{"formula": "CrCl3", "case": "sheet, -1.5% biaxial strain in its plane", "xc": "DFT-HSE06", "E_vac − E_CBM [eV]": 4.29}
{"formula": "InTe", "case": "sheet, on the lattice of InSe", "xc": "PBE+D3(BJ)+SOC", "E_vac − E_CBM [eV]": 3.71}
{"formula": "RuNiBr6 (ruthenium nickel bromide)", "case": "sheet", "xc": "DFT-PBE", "E_vac − E_CBM [eV]": 5.50}
{"formula": "ordered Cd0.5Zn0.5F2", "case": "sheet, +1.2% uniaxial strain along a shortest lattice vector", "xc": "DFT-PBEsol", "E_vac − E_CBM [eV]": 4.82}
{"formula": "ZrS2", "case": "sheet, -1.5% uniaxial strain along a shortest lattice vector", "xc": "DFT (LDA)", "E_vac − E_CBM [eV]": 5.64}
{"formula": "I1 Te1 Y1", "case": "sheet, on the lattice of BiTeI", "xc": "DFT-PBEsol", "remark": "doubtful", "E_vac − E_CBM [eV]": 4.27}
{"formula": "Sb2 Se1 Te2", "case": "sheet, -0.75% uniaxial strain along a shortest lattice vector", "xc": "PBE0@PBE", "remark": "doubtful", "E_vac − E_CBM [eV]": 3.77}
{"formula": "As4P3Br3", "case": "sheet, +2.4% uniaxial strain along a shortest lattice vector", "xc": "DFT-PBEsol", "remark": "doubtful", "E_vac − E_CBM [eV]": 4.74}
{"formula": "MnBi2Te4 (manganese bismuth telluride)", "case": "sheet, -0.8% biaxial strain in its plane", "xc": "PBE+U", "E_vac − E_CBM [eV]": 3.87}
{"formula": "S1 Se1 Sn1", "case": "sheet", "xc": "SCAN", "remark": "doubtful", "E_vac − E_CBM [eV]": 5.40}
{"formula": "B1 Cl1 Te1", "case": "sheet", "xc": "DFT-PBE", "E_vac − E_CBM [eV]": 3.32}
{"formula": "Pt2 S2 Se1 Sn1 Te3", "case": "sheet, -1.2% uniaxial strain along a shortest lattice vector", "xc": "r²SCAN+rVV10", "remark": "doubtful", "E_vac − E_CBM [eV]": 4.24}
{"formula": "Ge1 Sc2 Se4", "case": "sheet, +0.75% biaxial strain in its plane", "xc": "r²SCAN+rVV10", "remark": "doubtful", "E_vac − E_CBM [eV]": 4.96}
{"formula": "BiNbS2Se2", "case": "sheet, +4.5% biaxial strain in its plane", "xc": "revPBE", "remark": "doubtful", "E_vac − E_CBM [eV]": 4.89}
{"formula": "ordered Sb2Se2.5S0.5", "case": "sheet, +1.6% uniaxial strain in its plane, at right angles to a shortest lattice vector", "xc": "DFT-r2SCAN", "E_vac − E_CBM [eV]": 4.59}
{"formula": "aluminium thiophosphate", "case": "sheet, on the lattice of CrPS4", "xc": "DFT-PBEsol", "E_vac − E_CBM [eV]": 4.14}